{"formula": "HgAs2O6", "sg": "P-31m", "xc": "hybrid DFT (HSE06)", "theoretical band gap [eV]": 2.6}
{"formula": "Ca3O6Te", "sg": "P21/c", "xc": "DFT (r2SCAN)", "density [g/cm³]": 4.40, "energy above competing phases [meV/atom]": -72, "cohesive energy [eV/atom]": 5.17}
{"formula": "W3TcGeAs5", "sg": "Cm", "xc": "DFT (r2SCAN)", "volume [Å³/atom]": 17}
{"formula": "Br2Li2OTl2", "sg": "I4/mmm", "xc": "rev-vdW-DF2", "energy of formation [eV/atom]": -1.2}
{"formula": "LaAuBi intermetallic", "sg": "F-43m", "case": "(110)-oriented surface", "xc": "DFT (r2SCAN)", "work function [eV]": 3.8}
{"formula": "potassium tin chloride KSn2Cl5", "sg": "I4/mcm", "case": "Sn-site In", "xc": "r2SCAN+rVV10, against HSE06's band edges", "defect's deepest level, from the nearer band edge [eV]": 1.75, "defect's donor level, below the conduction-band bottom [eV]": 1.99, "dopant's acceptor level above the valence-band top [eV]": 1.75}
{"formula": "1e15 cm⁻³ doped Al2Ga2As3P of thickness 0.5 µm", "xc": "DFT (PBEsol)", "energy above the binaries [meV per atom]": 16.0}
{"formula": "NbPSi", "sg": "P4/nmm", "xc": "DFT (r2SCAN)", "volume [Å³/atom]": 15}
{"formula": "strontium tungsten sulfide SrWS4", "sg": "I-42m", "xc": "r2SCAN+rVV10", "density [g/cm³]": 4.02, "energy above competing phases [meV/atom]": 121, "cohesive energy [eV/atom]": 4.94}
{"formula": "rubidium zinc scandium fluoride RbZnScF6", "sg": "F-43m", "xc": "DFT (r2SCAN)", "net moment [μB/atom]": 0.0}
{"formula": "AsF6Li (11-26)", "sg": "R-3", "xc": "r2SCAN+rVV10", "surface energy [J/m2]": 0.3}
{"formula": "barium rhodium germanide BaRhGe3", "sg": "I4mm", "xc": "DFT (r2SCAN)", "volume [Å³/atom]": 21}